{"formula": "LiGaO2", "sg": "Pmc21, no. 26", "xc": "r2SCAN+rVV10, averaged at 300 K", "average hole effective mass [m_0]": 2.76}
{"formula": "Ge grown at 550 °C and doped with Ga to 10^20.29 cm⁻³", "xc": "r2SCAN", "base-10 logarithm of the hole concentration per cm³": 20.29}
{"formula": "Pb2Ti7SnO20", "sg": "Cmm2, no. 35", "xc": "G0W0@r2SCAN", "calculated G0W0 band gap [eV]": 2.42}
{"formula": "TiOBr2", "sg": "C2/m, no. 12", "xc": "r2SCAN+rVV10", "crystal density [g/cm³]": 4.30, "E_hull (compound itself excluded from the hull) [meV/atom]": 5, "E_coh per atom [eV/atom]": 4.78, "expt.": "TiOBr2 (phase not stated): density = 3.42 g/cm³ (293 K)"}